DFT results

HSE06 gives Cs₃PuS₈Tb₃ (space group R-3m) (remark: 4f levels left out) a calculated least direct gap of 2.09 eV. r2SCAN predicts that AsNiP₂Si (space group Cm) has a mean Bader charge (Ni) of 0.09 e, a mean Bader charge (Si) of 1.20 e, a mean Bader charge (As) of -0.58 e and a mean Bader charge (P) of -0.35 e. r²SCAN+rVV10 shifted to the HSE06 gap gives Au₂P₂Rb₂S₆ (space group C2/m) a refractive index at 589 nm (at 6° from a) of 2.32, a refractive index at 589 nm (along b) of 2.45 and a refractive index at 589 nm (nearly perpendicular to the ab plane) of 2.46. r2SCAN gives Pd₃Y₄ (space group R-3m) an electrons per atom (filled shells, Y 4d) of 2.0, a band centre from the Fermi level (filled shells, Y 4d) of -2.13 eV, an electrons per atom (filled shells, Pd 4d) of 9.3 and a band centre from the Fermi level (filled shells, Pd 4d) of -3.60 eV. HSE06 gives Br₈MnZn₂ (space group C2/m) a calculated least direct gap of 0.71 eV. r2SCAN predicts that NiAs-type NbS (space group P63/mmc) has an absorption of a small sphere in water (400 to 700 nm) of 16 μm²/μm³ and an absorption of a small sphere in water (700 to 1350 nm) of 4.8 μm²/μm³. r²SCAN+rVV10 shifted to the HSE06 gap gives C₁₆H₁₉NO₂S (space group P-1) a refractive index at long wavelengths of 1.75, an electronic permittivity of 3.08, a refractive index at 589 nm of 1.80, a birefringence at long wavelengths of 0.268, a birefringence at 589 nm of 0.301 and a Abbe number of 24. r2SCAN predicts that Ca₂GaPt₇Si₃ (space group I-4m2) has a calculated band gap of 0.0 eV.